Computed values

## Y₂SnSe₄ [R3̄m, #166], scheme: MBD-FI, parts: layers
HSE06 without dispersion (on r2SCAN+rVV10's structures) results
HSE06 exfoliation energy without dispersion correction: -1.2 meV/Å²